Computed values

Calculations on tetragonal Zr2Pd3Cd(110) (No. 99) with r2SCAN yield a surface energy per unit area of 1.43 J m⁻².

With r2SCAN, we obtain for monoclinic Zr8C3N4(001) (No. 12) a surface energy per unit area of 1.66 J m⁻².

With r2SCAN, we obtain for cubic Gd3YO6(111) (No. 206) a surface energy per unit area of 1.00 J m⁻².

Calculations on tetragonal PdB2O4(210) (No. 122) with r2SCAN yield a surface energy per unit area of 1.28 J m⁻².

With r2SCAN+U, we obtain for orthorhombic CaMnSnO4(001) (No. 74) a surface energy per unit area of 0.98 J m⁻².

Calculations on orthorhombic ScSiH(021) (No. 63) with r2SCAN yield a surface energy per unit area of 1.06 J m⁻².

With r2SCAN, we obtain for the (001) surface of Ca4YO(BO3)3 (Cm) a surface energy per unit area of 1.08 J m⁻².

With r2SCAN, we obtain for the (001) surface of Sr2Pt4As3 (I-4m2) a surface energy per unit area of 0.95 J m⁻².